Calculated properties

interstitial oxygen close to the interface of o-Hf₀.₅Zr₀.₅O₂(100) with amorphous Al₂O₃, 2.4 Å into the amorphous Al2O3 from interface 1, bonded to 4 Al at charge 0, bonded to 3 Al at charge -2; HISS (remark: one site in one model; not converged with the cell's size; the same calculation in HSE06 missed its lab check); transition level above valence band of orthorhombic Hf0.5Zr0.5O2 (0/-2) 3.01 eV
interstitial oxygen close to the interface of o-Hf₀.₅Zr₀.₅O₂(100) with amorphous SiO₂, 0.4 Å into the orthorhombic Hf0.5Zr0.5O2 from interface 1, bonded to 1 Hf + 2 O at charge +2, bonded to 1 Hf + 1 Si + 1 Zr at charge -2; r2SCAN (remark: one site in one model; a metastable level in HSE06; the defect moves or rebonds away from this site; the same calculation in HSE06 missed its lab check); transition level above valence band of orthorhombic Hf0.5Zr0.5O2 (+2/0) 0.50 eV; transition level above valence band of orthorhombic Hf0.5Zr0.5O2 (0/-1) 1.66 eV; transition level above valence band of orthorhombic Hf0.5Zr0.5O2 (-1/-2) 0.84 eV